Computed values

Ru$_2$RhAl$_3$ (P4/mmm, tetragonal) by r²SCAN -> σ$_{abs}$/V for a small spherical nanoparticle in water at λ = 400–700 nm 22 μm²/μm³, σ$_{abs}$/V for a small spherical nanoparticle in water at λ = 700–1350 nm 8.4 μm²/μm³
Y$_2$CoRu$_3$Si$_4$ (P$\bar{4}$m2, tetragonal) by r²SCAN -> σ$_{abs}$/V for a small spherical nanoparticle in water at λ = 400–700 nm 19 μm²/μm³, σ$_{abs}$/V for a small spherical nanoparticle in water at λ = 700–1350 nm 7.6 μm²/μm³